Calculated properties

alpha-ScO(OH) (Pnma) was studied in r²SCAN, where its density-of-states mass of conduction electrons equals 5.2 m_e, its Nc at 300 K equals 3e+20 cm^-3, its energy offset of the second conduction band from the first equals 0.00 eV, its effective mass of a hole (m*h) equals 2.4 m_e, its density of states effective mass of holes equals 2.8 m_e and its effective density of states at the valence band edge at 300 K equals 1.2e+20 cm^-3. Within r2SCAN+U, monoclinic Sr3CrSn2O9 (C2/m, No. 12) is found to have a density-of-states mass of conduction electrons of 6.2 m_e, a Nc at 300 K of 3.9e+20 cm^-3, an E(next same-spin CB) − E(lowest CB) of 1.49 eV, an effective mass of a hole (m*h) of 6.9 m_e, a density of states effective mass of holes of 5.4 m_e and an effective density of states at the valence band edge at 300 K of 3.1e+20 cm^-3. Within r²SCAN, K2UO3S (Immm) is found to have a density-of-states mass of conduction electrons of 28 m_e, a Nc at 300 K of 3.8e+21 cm^-3, an energy offset of the second conduction band from the first of 0.02 eV, an effective mass of a hole (m*h) of 4.9 m_e, a density of states effective mass of holes of 11 m_e and an effective density of states at the valence band edge at 300 K of 9e+20 cm^-3. PrOI (P4/nmm) was studied in r2SCAN+rVV10, where its density-of-states mass of conduction electrons equals 4.3 m_e, its Nc at 300 K equals 2.2e+20 cm^-3, its energy offset of the second conduction band from the first equals 0.00 eV, its effective mass of a hole (m*h) equals 1.1 m_e, its density of states effective mass of holes equals 3.9 m_e and its effective density of states at the valence band edge at 300 K equals 1.9e+20 cm^-3. Within r2SCAN+rVV10, monoclinic K3Ac2InS6 (C2/m, No. 12) is found to have a density-of-states mass of conduction electrons of 0.74 m_e, a Nc at 300 K of 1.6e+19 cm^-3, an energy offset of the second conduction band from the first of 1.13 eV, an effective mass of a hole (m*h) of 4.3 m_e, a density of states effective mass of holes of 6.5 m_e and an effective density of states at the valence band edge at 300 K of 4.2e+20 cm^-3. Within r²SCAN, La4FeOS6 (Cm) is found to have a density-of-states mass of conduction electrons of 4.7 m_e, a Nc at 300 K of 2.5e+20 cm^-3, an E(next same-spin CB) − E(lowest CB) of 0.29 eV, an effective mass of a hole (m*h) of 15 m_e, a density of states effective mass of holes of 5.8 m_e and an effective density of states at the valence band edge at 300 K of 3.5e+20 cm^-3. Within r2SCAN+rVV10, monoclinic Na3GeTe3 (P2_1/c, No. 14) is found to have a density-of-states mass of conduction electrons of 0.95 m_e, a Nc at 300 K of 2.3e+19 cm^-3, an energy offset of the second conduction band from the first of 0.34 eV, an effective mass of a hole (m*h) of 1.8 m_e, a density of states effective mass of holes of 3.0 m_e and an effective density of states at the valence band edge at 300 K of 1.3e+20 cm^-3. trigonal Ba2NF (P-3m1, No. 164) was studied in r²SCAN, where its density-of-states mass of conduction electrons equals 1.5 m_e, its Nc at 300 K equals 4.5e+19 cm^-3, its energy offset of the second conduction band from the first equals 1.90 eV, its effective mass of a hole (m*h) equals 3.4 m_e, its density of states effective mass of holes equals 6.1 m_e and its effective density of states at the valence band edge at 300 K equals 3.8e+20 cm^-3. Within r²SCAN, trigonal LaGaPoO6 (P-31c, No. 163) is found to have a density-of-states mass of conduction electrons of 0.80 m_e, a Nc at 300 K of 1.8e+19 cm^-3, an energy offset of the second conduction band from the first of 0.21 eV, an effective mass of a hole (m*h) of 3.4 m_e, a density of states effective mass of holes of 10 m_e and an effective density of states at the valence band edge at 300 K of 8.5e+20 cm^-3. Within r2SCAN+rVV10, triclinic C32H28Cl4CuN6O2 (P-1, No. 2) is found to have a density-of-states mass of conduction electrons of 5.3 m_e, a Nc at 300 K of 3.1e+20 cm^-3, an E(next same-spin CB) − E(lowest CB) of 1.91 eV, an energy distance to the bottom of the conduction band of opposite spin of 1.95 eV, an effective mass of a hole (m*h) of 14 m_e and a density of states effective mass of holes of 5.3 m_e. orthorhombic Bi2CuInSe5 (Cmc2_1, No. 36) was studied in r2SCAN+rVV10, where its density-of-states mass of conduction electrons equals 0.20 m_e, its Nc at 300 K equals 2.3e+18 cm^-3, its energy offset of the second conduction band from the first equals 0.47 eV, its effective mass of a hole (m*h) equals 0.68 m_e, its density of states effective mass of holes equals 1.7 m_e and its effective density of states at the valence band edge at 300 K equals 5.8e+19 cm^-3. Within r²SCAN, Ca2B8O15 (P-1) is found to have a density-of-states mass of conduction electrons of 15 m_e, a Nc at 300 K of 1.4e+21 cm^-3, an E(next same-spin CB) − E(lowest CB) of 0.07 eV, an energy distance to the bottom of the conduction band of opposite spin of 3.16 eV, an effective mass of a hole (m*h) of 19 m_e and a density of states effective mass of holes of 8.0 m_e. KCeAlS4 (P21/m) was studied in r2SCAN+rVV10, where its density-of-states mass of conduction electrons equals 23 m_e, its Nc at 300 K equals 2.8e+21 cm^-3, its energy offset of the second conduction band from the first equals 0.00 eV, its effective mass of a hole (m*h) equals 0.63 m_e, its density of states effective mass of holes equals 1.2 m_e and its effective density of states at the valence band edge at 300 K equals 3.2e+19 cm^-3. Within r2SCAN+rVV10, monoclinic C9H10N2O4S (P2_1, No. 4) is found to have a density-of-states mass of conduction electrons of 3.2 m_e, a Nc at 300 K of 1.4e+20 cm^-3, an energy offset of the second conduction band from the first of 0.02 eV, an effective mass of a hole (m*h) of 2.9 m_e, a density of states effective mass of holes of 6.1 m_e and an effective density of states at the valence band edge at 300 K of 3.8e+20 cm^-3. BaTm2CoO5 (Pnma) was studied in r2SCAN+U, where its density-of-states mass of conduction electrons equals 5.4 m_e, its Nc at 300 K equals 3.2e+20 cm^-3, its E(next same-spin CB) − E(lowest CB) equals 0.00 eV, its effective mass of a hole (m*h) equals 42 m_e, its density of states effective mass of holes equals 20 m_e and its effective density of states at the valence band edge at 300 K equals 2.2e+21 cm^-3. Within r²SCAN, Ba4Nd4Zn3PtO15 (P63mc) is found to have a density-of-states mass of conduction electrons of 5.6 m_e, a Nc at 300 K of 3.3e+20 cm^-3, an energy offset of the second conduction band from the first of 0.01 eV, an effective mass of a hole (m*h) of 14 m_e, a density of states effective mass of holes of 18 m_e and an effective density of states at the valence band edge at 300 K of 1.9e+21 cm^-3.